Relaxed structures from a DFT study of Se at the Σ9 (114)[1-10] symmetric tilt grain boundary in bcc Mo

They can include metastable forms and reference structures, such as a clean host or a free molecule. Learned potentials proposed many of the starting structures, and made any amorphous part.

A periodic cell (143 Mo and 1 Se atoms), relaxed in r2SCAN with the first 20 atoms held:
144
Lattice="8.9117 0 0 0 9.4523 0 0 0 27.2938" pbc="T T T"
Mo 1.114 3.699 0.082
Mo 5.57 3.699 0.082
Mo 3.342 8.425 0.082
Mo 7.798 8.425 0.082
Mo 1.114 1.07 0.304
Mo 5.57 1.07 0.304
Mo 3.342 5.796 0.304
Mo 7.798 5.796 0.304
Mo 3.342 3.192 1.466
Mo 7.798 3.192 1.466
Mo 1.114 7.918 1.466
Mo 5.57 7.918 1.466
Mo 3.342 0.528 25.355
Mo 7.798 0.528 25.355
Mo 1.114 5.255 25.355
Mo 5.57 5.255 25.355
Mo 3.342 3.078 26.033
Mo 7.798 3.078 26.033
Mo 1.114 7.804 26.033
Mo 5.57 7.804 26.033
Mo 3.343 0.624 2.084
Mo 7.798 0.624 2.085
Mo 1.114 5.35 2.082
Mo 5.571 5.35 2.083
Mo 1.115 2.658 2.859
Mo 5.572 2.657 2.857
Mo 3.343 7.385 2.854
Mo 7.799 7.385 2.856
Mo 3.343 4.785 3.55
Mo 1.116 0.058 3.552
Mo 5.572 0.056 3.553
Mo 7.799 4.784 3.551
Mo 3.344 2.124 4.342
Mo 7.8 2.124 4.342
Mo 1.114 6.854 4.344
Mo 5.572 6.851 4.342
Mo 1.116 4.25 5.037
Mo 5.572 4.248 5.039
Mo 3.345 8.975 5.041
Mo 7.799 8.976 5.042
Mo 1.116 1.611 5.812
Mo 5.572 1.615 5.804
Mo 3.345 6.344 5.799
Mo 7.799 6.344 5.803
Mo 3.344 3.727 6.51
Mo 7.799 3.727 6.514
Mo 1.115 8.451 6.519
Mo 5.572 8.452 6.521
Mo 3.342 1.078 7.309
Mo 7.8 1.079 7.313
Mo 1.115 5.811 7.306
Mo 5.57 5.81 7.309
Mo 1.115 3.196 7.998
Mo 5.573 3.191 8.006
Mo 3.336 7.924 8.013
Mo 7.804 7.92 8.017
Mo 3.345 5.297 8.748
Mo 1.111 0.564 8.797
Mo 5.569 0.558 8.766
Mo 7.802 5.295 8.757
Mo 3.348 2.68 9.462
Mo 7.795 2.682 9.481
Mo 1.115 7.407 9.488
Mo 5.575 7.407 9.491
Mo 1.101 4.752 10.243
Mo 3.343 0.004 10.278
Mo 7.798 0.01 10.281
Mo 5.597 4.753 10.268
Mo 1.102 2.135 10.937
Mo 5.569 2.139 10.965
Mo 3.338 6.877 10.967
Mo 7.809 6.876 10.983
Mo 3.384 4.206 11.611
Mo 7.773 4.188 11.679
Mo 5.565 8.898 11.701
Mo 1.113 8.91 11.803
Mo 3.384 1.605 12.344
Mo 7.751 1.606 12.351
Mo 1.109 6.37 12.374
Mo 5.557 6.355 12.382
Mo 5.557 1.003 13.734
Mo 1.063 1.128 13.739
Se 2.002 3.471 13.739
Mo 3.364 5.744 13.743
Mo 7.777 5.758 13.736
Mo 3.312 8.386 13.828
Mo 5.67 3.616 13.892
Mo 7.807 8.379 13.887
Mo 7.757 1.537 15.143
Mo 3.376 1.564 15.147
Mo 1.111 6.29 15.13
Mo 5.56 6.294 15.106
Mo 1.114 8.839 15.662
Mo 7.781 4.125 15.788
Mo 5.56 8.836 15.764
Mo 3.382 4.153 15.875
Mo 5.57 2.068 16.531
Mo 3.339 6.806 16.533
Mo 7.81 6.799 16.515
Mo 1.105 2.075 16.555
Mo 5.602 4.675 17.215
Mo 3.342 9.388 17.207
Mo 7.799 9.386 17.205
Mo 1.1 4.676 17.258
Mo 3.352 2.604 18.034
Mo 7.796 2.602 18.019
Mo 1.117 7.329 18.01
Mo 5.576 7.33 18.004
Mo 1.114 0.483 18.686
Mo 5.57 0.475 18.717
Mo 3.346 5.217 18.746
Mo 7.805 5.212 18.735
Mo 1.117 3.107 19.492
Mo 5.575 3.104 19.481
Mo 3.338 7.839 19.477
Mo 7.806 7.835 19.472
Mo 3.343 0.992 20.185
Mo 7.801 0.993 20.182
Mo 1.117 5.726 20.192
Mo 5.573 5.723 20.184
Mo 3.345 3.639 20.99
Mo 7.8 3.639 20.987
Mo 1.117 8.363 20.98
Mo 5.573 8.365 20.977
Mo 1.117 1.518 21.68
Mo 5.573 1.522 21.687
Mo 3.347 6.253 21.695
Mo 7.798 6.253 21.691
Mo 1.117 4.148 22.443
Mo 5.572 4.146 22.441
Mo 3.345 8.874 22.437
Mo 7.8 8.874 22.436
Mo 3.343 2.023 23.155
Mo 7.8 2.023 23.154
Mo 1.114 6.753 23.153
Mo 5.573 6.752 23.154
Mo 3.344 4.686 23.947
Mo 7.799 4.684 23.945
Mo 1.116 9.411 23.944
Mo 5.572 9.409 23.942
Mo 1.115 2.559 24.649
Mo 5.571 2.558 24.653
Mo 3.343 7.286 24.657
Mo 7.8 7.286 24.654

A slab (144 Mo and 1 Se atoms), relaxed in r2SCAN with the first 20 atoms held:
145
Lattice="8.9117 0 0 0 9.4523 0 0 0 38.85" pbc="T T F"
Mo 3.34 0.533 18.124
Mo 7.796 0.533 18.124
Mo 1.112 5.259 18.124
Mo 5.568 5.259 18.124
Mo 3.34 3.082 18.81
Mo 7.796 3.082 18.81
Mo 1.112 7.808 18.81
Mo 5.568 7.808 18.81
Mo 1.112 3.729 20.151
Mo 5.568 3.729 20.151
Mo 3.34 8.455 20.151
Mo 7.796 8.455 20.151
Mo 1.112 1.107 20.379
Mo 5.568 1.107 20.379
Mo 3.34 5.833 20.379
Mo 7.796 5.833 20.379
Mo 3.34 3.213 21.536
Mo 7.796 3.213 21.536
Mo 1.112 7.939 21.536
Mo 5.568 7.939 21.536
Mo 1.111 1.049 6.497
Mo 5.567 1.049 6.497
Mo 3.34 5.775 6.497
Mo 7.796 5.775 6.497
Mo 1.11 3.508 7.136
Mo 5.566 3.508 7.136
Mo 3.338 8.234 7.136
Mo 7.794 8.234 7.136
Mo 3.338 1.495 7.759
Mo 7.793 1.495 7.759
Mo 1.11 6.221 7.759
Mo 5.566 6.221 7.759
Mo 3.339 4.136 8.454
Mo 7.795 4.136 8.454
Mo 1.111 8.862 8.454
Mo 5.567 8.862 8.454
Mo 1.111 2.075 9.287
Mo 5.567 2.075 9.287
Mo 3.339 6.801 9.287
Mo 7.795 6.801 9.287
Mo 1.11 4.682 10.005
Mo 5.566 4.682 10.005
Mo 3.338 9.408 10.005
Mo 7.794 9.408 10.005
Mo 3.339 2.569 10.749
Mo 7.795 2.569 10.749
Mo 1.111 7.295 10.749
Mo 5.567 7.295 10.749
Mo 1.111 0.455 11.473
Mo 5.567 0.455 11.473
Mo 3.339 5.181 11.473
Mo 7.795 5.181 11.473
Mo 1.111 3.088 12.248
Mo 5.567 3.088 12.248
Mo 3.339 7.814 12.248
Mo 7.795 7.814 12.248
Mo 3.339 0.99 12.961
Mo 7.795 0.99 12.961
Mo 1.111 5.716 12.961
Mo 5.567 5.716 12.961
Mo 3.339 3.627 13.724
Mo 7.795 3.627 13.724
Mo 1.111 8.354 13.724
Mo 5.567 8.354 13.724
Mo 1.112 1.516 14.448
Mo 5.567 1.516 14.447
Mo 3.34 6.242 14.447
Mo 7.795 6.242 14.447
Mo 1.112 4.14 15.204
Mo 5.568 4.14 15.204
Mo 3.34 8.866 15.204
Mo 7.796 8.866 15.204
Mo 3.341 2.019 15.926
Mo 7.796 2.019 15.926
Mo 1.113 6.745 15.926
Mo 5.569 6.745 15.926
Mo 3.341 4.676 16.703
Mo 7.797 4.675 16.703
Mo 1.113 9.402 16.703
Mo 5.569 9.402 16.703
Mo 1.113 2.556 17.425
Mo 5.569 2.556 17.424
Mo 3.341 7.282 17.424
Mo 7.797 7.282 17.424
Mo 3.34 0.648 22.167
Mo 7.796 0.649 22.166
Mo 1.112 5.373 22.165
Mo 5.568 5.373 22.165
Mo 1.113 2.685 22.935
Mo 5.569 2.685 22.932
Mo 3.341 7.411 22.93
Mo 7.797 7.411 22.93
Mo 1.112 0.087 23.627
Mo 5.568 0.085 23.628
Mo 3.341 4.811 23.63
Mo 7.797 4.811 23.629
Mo 3.338 2.156 24.424
Mo 7.796 2.156 24.424
Mo 1.111 6.883 24.426
Mo 5.567 6.881 24.422
Mo 1.111 4.278 25.134
Mo 5.567 4.28 25.131
Mo 3.339 9.006 25.133
Mo 7.795 9.006 25.133
Mo 1.111 1.645 25.892
Mo 5.567 1.649 25.883
Mo 3.338 6.375 25.883
Mo 7.795 6.375 25.884
Mo 3.337 3.757 26.598
Mo 7.797 3.757 26.598
Mo 1.111 8.486 26.587
Mo 5.567 8.485 26.593
Mo 3.336 1.116 27.39
Mo 7.796 1.116 27.391
Mo 1.11 5.841 27.39
Mo 5.566 5.842 27.387
Mo 1.11 3.231 28.12
Mo 5.566 3.235 28.097
Mo 3.336 7.955 28.101
Mo 7.795 7.955 28.101
Mo 5.565 0.624 28.839
Mo 3.341 5.346 28.849
Mo 7.789 5.346 28.849
Mo 1.109 0.609 28.877
Mo 1.11 7.447 29.539
Mo 3.348 2.738 29.576
Mo 7.784 2.737 29.577
Mo 5.566 7.468 29.554
Mo 3.332 0.061 30.389
Mo 7.799 0.06 30.389
Mo 1.11 4.806 30.399
Mo 5.565 4.806 30.401
Mo 1.109 2.2 31.094
Mo 5.565 2.164 31.064
Mo 3.339 6.892 31.081
Mo 7.793 6.892 31.081
Mo 3.364 4.189 31.718
Mo 7.765 4.19 31.718
Mo 5.564 8.964 31.707
Mo 1.108 8.881 31.814
Mo 5.565 6.486 32.347
Mo 3.309 1.687 32.365
Mo 7.821 1.689 32.366
Mo 1.11 6.471 32.359
Se 1.109 1.301 33.694

A slab (143 Mo and 1 Se atoms), relaxed in r2SCAN with the first 20 atoms held:
144
Lattice="8.9117 0 0 0 9.4523 0 0 0 38.85" pbc="T T F"
Mo 3.34 0.533 18.124
Mo 7.796 0.533 18.124
Mo 1.112 5.259 18.124
Mo 5.568 5.259 18.124
Mo 3.34 3.082 18.81
Mo 7.796 3.082 18.81
Mo 1.112 7.808 18.81
Mo 5.568 7.808 18.81
Mo 1.112 3.729 20.151
Mo 5.568 3.729 20.151
Mo 3.34 8.455 20.151
Mo 7.796 8.455 20.151
Mo 1.112 1.107 20.379
Mo 5.568 1.107 20.379
Mo 3.34 5.833 20.379
Mo 7.796 5.833 20.379
Mo 3.34 3.213 21.536
Mo 7.796 3.213 21.536
Mo 1.112 7.939 21.536
Mo 5.568 7.939 21.536
Se 1.109 0.924 6.347
Mo 5.564 1.084 6.501
Mo 3.344 5.792 6.503
Mo 7.79 5.791 6.503
Mo 5.565 3.518 7.149
Mo 3.321 8.221 7.124
Mo 7.81 8.221 7.124
Mo 1.109 3.465 7.21
Mo 5.565 6.267 7.74
Mo 3.372 1.507 7.757
Mo 7.756 1.505 7.757
Mo 1.109 6.212 7.755
Mo 5.565 8.864 8.436
Mo 3.327 4.159 8.458
Mo 7.805 4.16 8.458
Mo 1.109 8.85 8.519
Mo 1.11 2.076 9.281
Mo 5.566 2.092 9.294
Mo 3.335 6.816 9.281
Mo 7.796 6.816 9.281
Mo 1.11 4.707 10.008
Mo 5.564 4.692 10.003
Mo 3.342 9.428 10.002
Mo 7.788 9.429 10.002
Mo 5.566 7.297 10.742
Mo 3.337 2.575 10.755
Mo 7.795 2.575 10.756
Mo 1.11 7.295 10.756
Mo 1.11 0.453 11.484
Mo 5.565 0.46 11.466
Mo 3.337 5.184 11.476
Mo 7.795 5.184 11.476
Mo 1.111 3.081 12.23
Mo 5.566 3.091 12.24
Mo 3.336 7.818 12.246
Mo 7.795 7.818 12.246
Mo 3.342 0.993 12.962
Mo 7.791 0.994 12.962
Mo 1.11 5.716 12.972
Mo 5.566 5.722 12.961
Mo 3.34 3.63 13.726
Mo 7.793 3.629 13.727
Mo 1.111 8.354 13.72
Mo 5.567 8.357 13.724
Mo 5.567 1.517 14.449
Mo 3.341 6.244 14.449
Mo 7.793 6.243 14.449
Mo 1.111 1.52 14.45
Mo 1.112 4.142 15.198
Mo 5.567 4.141 15.201
Mo 3.338 8.867 15.206
Mo 7.796 8.867 15.206
Mo 3.339 2.021 15.926
Mo 7.796 2.021 15.926
Mo 1.111 6.747 15.931
Mo 5.568 6.746 15.928
Mo 3.34 4.677 16.705
Mo 7.797 4.677 16.705
Mo 1.113 9.403 16.702
Mo 5.569 9.402 16.702
Mo 1.113 2.555 17.427
Mo 5.569 2.556 17.425
Mo 3.341 7.283 17.422
Mo 7.798 7.283 17.422
Mo 3.34 0.646 22.167
Mo 7.796 0.647 22.167
Mo 1.112 5.372 22.167
Mo 5.568 5.373 22.167
Mo 1.113 2.683 22.931
Mo 5.569 2.683 22.932
Mo 3.341 7.409 22.931
Mo 7.797 7.409 22.931
Mo 1.113 0.083 23.63
Mo 5.568 0.082 23.63
Mo 3.341 4.809 23.63
Mo 7.796 4.809 23.63
Mo 3.339 2.153 24.423
Mo 7.795 2.153 24.423
Mo 1.111 6.88 24.424
Mo 5.567 6.88 24.423
Mo 1.111 4.276 25.135
Mo 5.567 4.276 25.135
Mo 3.339 9.003 25.135
Mo 7.795 9.003 25.135
Mo 1.111 1.645 25.885
Mo 5.567 1.645 25.885
Mo 3.339 6.371 25.885
Mo 7.795 6.371 25.885
Mo 3.339 3.754 26.596
Mo 7.795 3.754 26.596
Mo 1.111 8.48 26.596
Mo 5.567 8.48 26.596
Mo 3.338 1.111 27.388
Mo 7.794 1.111 27.388
Mo 1.111 5.838 27.388
Mo 5.566 5.838 27.388
Mo 1.11 3.227 28.105
Mo 5.566 3.227 28.105
Mo 3.338 7.954 28.105
Mo 7.794 7.954 28.105
Mo 1.109 0.615 28.847
Mo 5.565 0.615 28.848
Mo 3.337 5.341 28.847
Mo 7.793 5.341 28.847
Mo 3.338 2.733 29.562
Mo 7.794 2.733 29.562
Mo 1.11 7.459 29.562
Mo 5.566 7.459 29.562
Mo 3.338 0.067 30.402
Mo 7.794 0.067 30.401
Mo 1.11 4.793 30.402
Mo 5.566 4.793 30.401
Mo 1.11 2.152 31.094
Mo 5.566 2.152 31.094
Mo 3.338 6.879 31.094
Mo 7.794 6.879 31.094
Mo 3.337 4.17 31.713
Mo 7.793 4.17 31.713
Mo 1.109 8.896 31.713
Mo 5.565 8.896 31.713
Mo 3.338 1.711 32.356
Mo 7.794 1.711 32.356
Mo 1.11 6.438 32.356
Mo 5.566 6.438 32.356

A slab (143 Mo and 1 Se atoms), relaxed in r2SCAN with the first 20 atoms held:
144
Lattice="8.9117 0 0 0 9.4523 0 0 0 38.85" pbc="T T F"
Mo 3.34 0.533 18.124
Mo 7.796 0.533 18.124
Mo 1.112 5.259 18.124
Mo 5.568 5.259 18.124
Mo 3.34 3.082 18.81
Mo 7.796 3.082 18.81
Mo 1.112 7.808 18.81
Mo 5.568 7.808 18.81
Mo 1.112 3.729 20.151
Mo 5.568 3.729 20.151
Mo 3.34 8.455 20.151
Mo 7.796 8.455 20.151
Mo 1.112 1.107 20.379
Mo 5.568 1.107 20.379
Mo 3.34 5.833 20.379
Mo 7.796 5.833 20.379
Mo 3.34 3.213 21.536
Mo 7.796 3.213 21.536
Mo 1.112 7.939 21.536
Mo 5.568 7.939 21.536
Mo 5.566 1.06 6.501
Mo 3.369 5.776 6.506
Mo 7.767 5.773 6.506
Mo 5.568 3.512 7.135
Mo 1.109 3.572 7.224
Mo 3.343 8.255 7.157
Mo 7.793 8.255 7.157
Mo 1.111 6.198 7.742
Mo 3.403 1.479 7.83
Mo 7.729 1.476 7.83
Mo 5.566 6.241 7.759
Mo 3.327 4.151 8.456
Mo 7.807 4.151 8.456
Mo 1.111 8.847 8.458
Mo 5.566 8.842 8.478
Mo 1.111 2.054 9.212
Mo 5.567 2.065 9.279
Mo 3.334 6.805 9.285
Mo 7.8 6.805 9.286
Mo 1.111 4.7 10.024
Mo 5.566 4.683 10
Mo 3.34 9.421 10.002
Mo 7.792 9.422 10.002
Mo 1.11 7.309 10.73
Mo 3.327 2.578 10.769
Mo 7.807 2.578 10.769
Mo 5.567 7.296 10.755
Mo 1.111 0.46 11.464
Mo 5.566 0.462 11.477
Mo 3.333 5.187 11.479
Mo 7.8 5.187 11.478
Mo 1.111 3.082 12.228
Mo 5.567 3.089 12.235
Mo 3.333 7.821 12.245
Mo 7.799 7.821 12.245
Mo 3.34 0.995 12.963
Mo 7.794 0.995 12.963
Mo 1.111 5.719 12.975
Mo 5.567 5.722 12.96
Mo 3.341 3.633 13.732
Mo 7.793 3.633 13.732
Mo 1.111 8.352 13.716
Mo 5.567 8.36 13.727
Mo 1.111 1.518 14.445
Mo 5.567 1.518 14.449
Mo 3.341 6.246 14.447
Mo 7.793 6.245 14.448
Mo 1.113 4.142 15.195
Mo 5.568 4.141 15.196
Mo 3.339 8.869 15.206
Mo 7.797 8.869 15.205
Mo 3.339 2.022 15.926
Mo 7.797 2.022 15.926
Mo 1.112 6.748 15.931
Mo 5.568 6.745 15.928
Mo 3.339 4.678 16.708
Mo 7.799 4.678 16.709
Mo 1.113 9.403 16.699
Mo 5.569 9.404 16.702
Mo 1.113 2.555 17.427
Mo 5.569 2.557 17.426
Mo 3.34 7.284 17.422
Mo 7.798 7.284 17.422
Mo 3.34 0.649 22.167
Mo 7.796 0.649 22.167
Mo 1.112 5.373 22.165
Mo 5.568 5.373 22.165
Mo 1.113 2.685 22.935
Mo 5.569 2.685 22.932
Mo 3.341 7.411 22.93
Mo 7.797 7.411 22.93
Mo 1.112 0.087 23.628
Mo 5.568 0.085 23.628
Mo 3.341 4.811 23.63
Mo 7.796 4.811 23.63
Mo 3.338 2.156 24.424
Mo 7.796 2.156 24.424
Mo 1.111 6.883 24.426
Mo 5.567 6.881 24.422
Mo 1.111 4.278 25.134
Mo 5.567 4.279 25.132
Mo 3.339 9.006 25.133
Mo 7.795 9.005 25.133
Mo 1.111 1.644 25.893
Mo 5.567 1.649 25.883
Mo 3.338 6.375 25.883
Mo 7.795 6.375 25.884
Mo 3.337 3.757 26.599
Mo 7.796 3.757 26.598
Mo 1.111 8.485 26.587
Mo 5.567 8.484 26.594
Mo 3.336 1.115 27.39
Mo 7.796 1.115 27.391
Mo 1.11 5.841 27.391
Mo 5.566 5.842 27.388
Mo 1.11 3.231 28.12
Mo 5.566 3.234 28.098
Mo 3.336 7.954 28.102
Mo 7.796 7.955 28.102
Mo 5.565 0.623 28.84
Mo 3.341 5.345 28.849
Mo 7.789 5.346 28.849
Mo 1.109 0.609 28.878
Mo 1.11 7.447 29.54
Mo 3.348 2.738 29.577
Mo 7.784 2.737 29.577
Mo 5.566 7.468 29.555
Mo 3.332 0.06 30.389
Mo 7.799 0.06 30.389
Mo 1.11 4.805 30.399
Mo 5.565 4.806 30.402
Mo 1.109 2.2 31.094
Mo 5.565 2.163 31.065
Mo 3.339 6.893 31.082
Mo 7.793 6.893 31.082
Mo 3.364 4.188 31.718
Mo 7.764 4.189 31.719
Mo 5.564 8.964 31.708
Mo 1.108 8.882 31.815
Mo 5.565 6.487 32.348
Mo 3.31 1.688 32.366
Mo 7.821 1.69 32.367
Mo 1.11 6.471 32.359
Se 1.109 1.301 33.694

A slab (144 Mo atoms), relaxed in r2SCAN with the first 20 atoms held:
144
Lattice="8.9117 0 0 0 9.4523 0 0 0 38.85" pbc="T T F"
Mo 3.34 0.533 18.124
Mo 7.796 0.533 18.124
Mo 1.112 5.259 18.124
Mo 5.568 5.259 18.124
Mo 3.34 3.082 18.81
Mo 7.796 3.082 18.81
Mo 1.112 7.808 18.81
Mo 5.568 7.808 18.81
Mo 1.112 3.729 20.151
Mo 5.568 3.729 20.151
Mo 3.34 8.455 20.151
Mo 7.796 8.455 20.151
Mo 1.112 1.107 20.379
Mo 5.568 1.107 20.379
Mo 3.34 5.833 20.379
Mo 7.796 5.833 20.379
Mo 3.34 3.213 21.536
Mo 7.796 3.213 21.536
Mo 1.112 7.939 21.536
Mo 5.568 7.939 21.536
Mo 5.566 1.058 6.501
Mo 3.367 5.775 6.506
Mo 7.769 5.773 6.506
Mo 5.568 3.512 7.135
Mo 1.109 3.568 7.225
Mo 3.342 8.255 7.157
Mo 7.794 8.255 7.157
Mo 1.111 6.197 7.743
Mo 3.403 1.478 7.831
Mo 7.729 1.475 7.83
Mo 5.566 6.242 7.759
Mo 3.327 4.151 8.456
Mo 7.807 4.151 8.456
Mo 1.111 8.846 8.458
Mo 5.566 8.843 8.477
Mo 1.111 2.053 9.213
Mo 5.567 2.065 9.278
Mo 3.334 6.805 9.286
Mo 7.799 6.805 9.286
Mo 1.111 4.7 10.024
Mo 5.566 4.682 10
Mo 3.34 9.421 10.003
Mo 7.792 9.422 10.002
Mo 1.11 7.309 10.731
Mo 3.326 2.578 10.769
Mo 7.807 2.578 10.769
Mo 5.567 7.296 10.755
Mo 1.111 0.459 11.465
Mo 5.566 0.462 11.477
Mo 3.333 5.187 11.479
Mo 7.8 5.187 11.478
Mo 1.111 3.082 12.228
Mo 5.567 3.088 12.235
Mo 3.334 7.821 12.246
Mo 7.799 7.821 12.245
Mo 3.34 0.995 12.964
Mo 7.794 0.995 12.963
Mo 1.111 5.719 12.975
Mo 5.566 5.722 12.96
Mo 3.341 3.633 13.732
Mo 7.793 3.633 13.732
Mo 1.111 8.352 13.716
Mo 5.567 8.36 13.727
Mo 1.111 1.518 14.446
Mo 5.567 1.518 14.449
Mo 3.341 6.246 14.447
Mo 7.793 6.245 14.448
Mo 1.113 4.142 15.195
Mo 5.568 4.141 15.196
Mo 3.339 8.869 15.206
Mo 7.797 8.869 15.205
Mo 3.339 2.022 15.927
Mo 7.797 2.022 15.926
Mo 1.112 6.748 15.931
Mo 5.568 6.745 15.928
Mo 3.339 4.678 16.708
Mo 7.799 4.678 16.709
Mo 1.113 9.403 16.7
Mo 5.569 9.404 16.702
Mo 1.113 2.555 17.427
Mo 5.569 2.557 17.426
Mo 3.34 7.284 17.421
Mo 7.798 7.284 17.422
Mo 3.34 0.65 22.168
Mo 7.795 0.65 22.168
Mo 1.112 5.378 22.156
Mo 5.568 5.374 22.162
Mo 1.112 2.689 22.936
Mo 5.568 2.686 22.934
Mo 3.342 7.412 22.93
Mo 7.795 7.411 22.93
Mo 1.112 0.086 23.626
Mo 5.568 0.085 23.629
Mo 3.342 4.81 23.633
Mo 7.794 4.811 23.633
Mo 3.339 2.155 24.422
Mo 7.795 2.156 24.422
Mo 1.111 6.881 24.428
Mo 5.567 6.881 24.424
Mo 1.111 4.278 25.122
Mo 5.567 4.281 25.129
Mo 3.339 9.007 25.132
Mo 7.794 9.006 25.133
Mo 1.111 1.646 25.882
Mo 5.567 1.652 25.89
Mo 3.338 6.376 25.886
Mo 7.795 6.376 25.886
Mo 3.334 3.758 26.607
Mo 7.8 3.758 26.607
Mo 1.111 8.489 26.585
Mo 5.566 8.487 26.599
Mo 3.342 1.116 27.39
Mo 7.79 1.116 27.39
Mo 1.11 5.848 27.398
Mo 5.566 5.841 27.396
Mo 1.11 3.241 28.095
Mo 5.566 3.237 28.096
Mo 3.338 7.952 28.1
Mo 7.794 7.953 28.1
Mo 1.109 0.616 28.841
Mo 5.565 0.618 28.839
Mo 3.346 5.345 28.857
Mo 7.784 5.345 28.857
Mo 1.111 7.444 29.534
Mo 3.365 2.744 29.593
Mo 7.766 2.744 29.593
Mo 5.566 7.461 29.562
Mo 3.341 0.052 30.371
Mo 7.79 0.052 30.371
Mo 1.11 4.814 30.388
Mo 5.566 4.809 30.425
Mo 1.109 2.211 31.049
Mo 5.565 2.141 31.078
Mo 3.31 6.88 31.102
Mo 7.82 6.881 31.102
Mo 3.325 4.186 31.718
Mo 7.805 4.188 31.718
Mo 5.566 8.938 31.704
Mo 1.109 8.955 31.809
Mo 3.191 1.605 32.403
Mo 7.938 1.606 32.404
Mo 1.111 6.464 32.404
Mo 5.567 6.456 32.356
Mo 1.109 1.065 33.633
